Calculated properties

1. InTe in R3m, temperature: 600 K: r2SCAN+rVV10 intragrain lattice thermal conductivity along a for a grain size of 100 nm 2.1 W/(m·K), b-axis lattice thermal conductivity of a single 100 nm grain 2.1 W/(m·K), lattice thermal conductivity κ_L of an individual 100 nm crystallite along the c axis 0.41 W/(m·K)
2. GeMnSe3 in R-3, temperature: 600 K: r2SCAN+rVV10 (remark: metallic, and in good metals electrons carry most of the heat; the lattice part leaves out scattering by electrons, so may be too high) intragrain lattice thermal conductivity along a for a grain size of 100 nm 2.1 W/(m·K), b-axis lattice thermal conductivity of a single 100 nm grain 2.1 W/(m·K), lattice thermal conductivity κ_L of an individual 100 nm crystallite along the c axis 0.42 W/(m·K)
3. CeNbO4 in C2/c, at 300 K: r2SCAN+U intragrain lattice thermal conductivity along a for a grain size of 100 nm 2.6 W/(m·K), b-axis lattice thermal conductivity of a single 100 nm grain 2.1 W/(m·K), lattice thermal conductivity κ_L of an individual 100 nm crystallite along the c axis 2.8 W/(m·K)
4. Ba3O9TiZr2 in P-3m1, temperature: 300 K: r2SCAN intragrain lattice thermal conductivity along a for a grain size of 100 nm 4.4 W/(m·K), b-axis lattice thermal conductivity of a single 100 nm grain 4.4 W/(m·K), lattice thermal conductivity κ_L of an individual 100 nm crystallite along the c axis 4.3 W/(m·K)
5. K2Mn3V2O8(CO3) in P63/m, at 300 K: r2SCAN+U intragrain lattice thermal conductivity along a for a grain size of 100 nm 1.9 W/(m·K), b-axis lattice thermal conductivity of a single 100 nm grain 1.9 W/(m·K), lattice thermal conductivity κ_L of an individual 100 nm crystallite along the c axis 2.0 W/(m·K)
6. CrLaS3 in Pnma, temperature: 600 K: r2SCAN intragrain lattice thermal conductivity along a for a grain size of 100 nm 1.4 W/(m·K), b-axis lattice thermal conductivity of a single 100 nm grain 3.2 W/(m·K), lattice thermal conductivity κ_L of an individual 100 nm crystallite along the c axis 1.5 W/(m·K)
7. AsBaBiO6 in P312, temperature: 300 K: r2SCAN intragrain lattice thermal conductivity along a for a grain size of 100 nm 4.0 W/(m·K), b-axis lattice thermal conductivity of a single 100 nm grain 4.0 W/(m·K), lattice thermal conductivity κ_L of an individual 100 nm crystallite along the c axis 2.3 W/(m·K)
8. Cu4HfS4 in I-42m, temperature: 300 K: r2SCAN intragrain lattice thermal conductivity along a for a grain size of 100 nm 1.1 W/(m·K), b-axis lattice thermal conductivity of a single 100 nm grain 1.1 W/(m·K), lattice thermal conductivity κ_L of an individual 100 nm crystallite along the c axis 0.76 W/(m·K)
9. hexagonal La2O2S, temperature: 600 K: r2SCAN intragrain lattice thermal conductivity along a for a grain size of 100 nm 3.9 W/(m·K), b-axis lattice thermal conductivity of a single 100 nm grain 3.9 W/(m·K), lattice thermal conductivity κ_L of an individual 100 nm crystallite along the c axis 2.5 W/(m·K)
10. GaTeS3 in P21/c, at 300 K: r2SCAN+rVV10 intragrain lattice thermal conductivity along a for a grain size of 100 nm 0.54 W/(m·K), b-axis lattice thermal conductivity of a single 100 nm grain 0.80 W/(m·K), lattice thermal conductivity κ_L of an individual 100 nm crystallite along the c axis 1.0 W/(m·K)
11. Ba2CaTe3 in P-3m1, at 600 K: r2SCAN+rVV10 intragrain lattice thermal conductivity along a for a grain size of 100 nm 1.5 W/(m·K), b-axis lattice thermal conductivity of a single 100 nm grain 1.5 W/(m·K), lattice thermal conductivity κ_L of an individual 100 nm crystallite along the c axis 1.6 W/(m·K)
12. Ca2FP in Pmmn, temperature: 300 K: r2SCAN intragrain lattice thermal conductivity along a for a grain size of 100 nm 5.3 W/(m·K), b-axis lattice thermal conductivity of a single 100 nm grain 6.0 W/(m·K), lattice thermal conductivity κ_L of an individual 100 nm crystallite along the c axis 3.9 W/(m·K)
13. NiO2Se in P1, temperature: 300 K: r2SCAN+U intragrain lattice thermal conductivity along a for a grain size of 100 nm 2.5 W/(m·K), b-axis lattice thermal conductivity of a single 100 nm grain 1.8 W/(m·K), lattice thermal conductivity κ_L of an individual 100 nm crystallite along the c axis 2.7 W/(m·K)
14. BiSc2IrO8 in Cmmm, at 300 K: r2SCAN intragrain lattice thermal conductivity along a for a grain size of 100 nm 8.5 W/(m·K), b-axis lattice thermal conductivity of a single 100 nm grain 7.3 W/(m·K), lattice thermal conductivity κ_L of an individual 100 nm crystallite along the c axis 15 W/(m·K)
15. Mg2S8VY3 in R-3m, temperature: 300 K: r2SCAN intragrain lattice thermal conductivity along a for a grain size of 100 nm 3.1 W/(m·K), b-axis lattice thermal conductivity of a single 100 nm grain 3.1 W/(m·K), lattice thermal conductivity κ_L of an individual 100 nm crystallite along the c axis 2.7 W/(m·K)
16. hexagonal F3NiTl, temperature: 300 K: r2SCAN+U intragrain lattice thermal conductivity along a for a grain size of 100 nm 1.2 W/(m·K), b-axis lattice thermal conductivity of a single 100 nm grain 1.2 W/(m·K), lattice thermal conductivity κ_L of an individual 100 nm crystallite along the c axis 1.5 W/(m·K)
17. AlF4Tl in C2/c, temperature: 300 K: r2SCAN intragrain lattice thermal conductivity along a for a grain size of 100 nm 0.94 W/(m·K), b-axis lattice thermal conductivity of a single 100 nm grain 3.2 W/(m·K), lattice thermal conductivity κ_L of an individual 100 nm crystallite along the c axis 3.4 W/(m·K)
18. SeSi in Cmc21, temperature: 600 K: r2SCAN+rVV10 intragrain lattice thermal conductivity along a for a grain size of 100 nm 5.4 W/(m·K), b-axis lattice thermal conductivity of a single 100 nm grain 0.39 W/(m·K), lattice thermal conductivity κ_L of an individual 100 nm crystallite along the c axis 5.3 W/(m·K)
19. CuSbSr in P63/mmc, temperature: 300 K: r2SCAN+rVV10 intragrain lattice thermal conductivity along a for a grain size of 100 nm 4.2 W/(m·K), b-axis lattice thermal conductivity of a single 100 nm grain 4.2 W/(m·K), lattice thermal conductivity κ_L of an individual 100 nm crystallite along the c axis 2.3 W/(m·K)
20. PtS2 in P63mc, temperature: 600 K: r2SCAN+rVV10 intragrain lattice thermal conductivity along a for a grain size of 100 nm 29 W/(m·K), b-axis lattice thermal conductivity of a single 100 nm grain 29 W/(m·K), lattice thermal conductivity κ_L of an individual 100 nm crystallite along the c axis 0.80 W/(m·K)
21. O6PdRb2Tl2 in C2/m, temperature: 300 K: r2SCAN intragrain lattice thermal conductivity along a for a grain size of 100 nm 2.6 W/(m·K), b-axis lattice thermal conductivity of a single 100 nm grain 2.3 W/(m·K), lattice thermal conductivity κ_L of an individual 100 nm crystallite along the c axis 1.4 W/(m·K)
22. Ba4Se6Zr in R-3c, temperature: 300 K: r2SCAN+rVV10 intragrain lattice thermal conductivity along a for a grain size of 100 nm 0.88 W/(m·K), b-axis lattice thermal conductivity of a single 100 nm grain 0.88 W/(m·K), lattice thermal conductivity κ_L of an individual 100 nm crystallite along the c axis 1.2 W/(m·K)
23. Ca3Mn2Ge3O12 in I41/a, at 300 K: r2SCAN+U intragrain lattice thermal conductivity along a for a grain size of 100 nm 2.5 W/(m·K), b-axis lattice thermal conductivity of a single 100 nm grain 2.5 W/(m·K), lattice thermal conductivity κ_L of an individual 100 nm crystallite along the c axis 2.1 W/(m·K)
24. SbBO4 in I41/amd, at 600 K: r2SCAN intragrain lattice thermal conductivity along a for a grain size of 100 nm 7.1 W/(m·K), b-axis lattice thermal conductivity of a single 100 nm grain 7.1 W/(m·K), lattice thermal conductivity κ_L of an individual 100 nm crystallite along the c axis 9.2 W/(m·K)